Calculated properties

formula & space group & functional & result \\
\hline
YTh & P4/mmm, #123 & PBEsol & ω$_{log}$ 9.6 meV; clean-limit London penetration depth 49 nm; intrinsic coherence length ξ$_0$ 147 nm; superconducting gap variation over the Fermi surface 47 %; electron–phonon coupling constant times mean square phonon energy 82 meV² \\
antiperovskite Sc$_3$AlN & - & PBEsol & ω$_{log}$ 30.4 meV; electron–phonon coupling constant times mean square phonon energy 212 meV² \\